r2SCAN meta-GGA gives RbB3O5 (P212121) a shear modulus of 18.6 GPa, a Young's modulus of 44.7 GPa, a lateral contraction ratio ν of 0.20, a mass per unit volume of 2.92 g/cm³, a modulus of hydrostatic compression of 24.1 GPa and a Ranganathan–Ostoja-Starzewski anisotropy index of 3.8. r2SCAN meta-GGA gives orthorhombic Sn4Mg4Ca3 (No. 71) a shear modulus of 30.8 GPa, a Young's modulus of 75.1 GPa, a lateral contraction ratio ν of 0.22, a mass per unit volume of 3.95 g/cm³, a modulus of hydrostatic compression of 44.7 GPa and a Ranganathan–Ostoja-Starzewski anisotropy index of 0.46. r2SCAN meta-GGA gives cubic Zr3HfO (No. 221) a shear modulus of 72.8 GPa, a Young's modulus of 185 GPa, a lateral contraction ratio ν of 0.27, a mass per unit volume of 8.34 g/cm³, a modulus of hydrostatic compression of 135 GPa and a Ranganathan–Ostoja-Starzewski anisotropy index of 0.30. r2SCAN meta-GGA predicts that tetragonal AlAuV2 (No. 139) has a shear modulus of 55.1 GPa, a Young's modulus of 146 GPa, a lateral contraction ratio ν of 0.33, a mass per unit volume of 9.10 g/cm³, a modulus of hydrostatic compression of 142 GPa and a Ranganathan–Ostoja-Starzewski anisotropy index of 13.